DFT results

PET-MAD, by heating in classical dynamics predicts that Pa2Ru2Sn (P4/mbm, #127) (temperature: 1200) has a temperature of its mean structure's first change of symmetry in dynamics under a universal potential of 712 K. PET-MAD, by heating in classical dynamics gives KMnO4 (Pnma, #62) (temperature: 800) a temperature of its mean structure's first change of symmetry in dynamics under a universal potential of 150 K.